crystal  symmetry  functional  calculated density [g/cc]  energy above the lowest-energy combination of other phases [meV/atom]  N(EF) [per eV per atom]
Li3MgHf8Zr4N16  I4/mmm  DFT (PBEsol)  9.67  19  0.13